First-principles data

When the (010) surface of MgSnO2 in P21/m (7.0 Å film) is calculated with AM05 (remark: doubtful: it includes the strain energy of another functional's geometry), the surface energy is 0.78 J/m².
When the ordered Hf0.5Zr0.5O2(001) surface in P21 (10.5 Å film) is calculated with SevenNet-l3i5 (machine-learned potential), the surface energy is 2.17 J/m².